Computed values

When the (010) face of intermetallic Sr2AuIn3 in Cm (9.7 Å film) is calculated with GGA-PBEsol, the DOS near E_F (about ±0.2 eV) is 0.602 states/eV per atom. We ran GGA-PBEsol on the (010) face of LaRu2B2 (lanthanum ruthenium boride) in Fddd (9.1 Å film) and found that its DOS near E_F (about ±0.2 eV) is 0.612 states/eV per atom. We ran HSE on Heusler TiNi2Sn and found that its DOS near E_F (about ±0.2 eV) is 0.386 states/eV per atom and its mean magnitude of the group velocity on the Fermi surface is 4.728 10⁵ m/s. We ran r²SCAN on the (001) face of intermetallic FePd5Cu6 in Immm (17.2 Å film) and found that its DOS near E_F (about ±0.2 eV) is 0.528 states/eV per atom, its spin polarization near E_F is -37.13 % and its largest local magnetic moment (spin contribution) is 3.396 Bohr magnetons.